Simulation summary

At the r2SCAN+rVV10 level, the orthorhombic Zn(NH3)CO3 (101) surface [Pna21, no. 33] shows a surface energy γ of 0.55 J m-2. According to r²SCAN, orthorhombic Mn1 O4 V1 [Cmcm, no. 63] has a V/N of 11.9 Å^3/atom.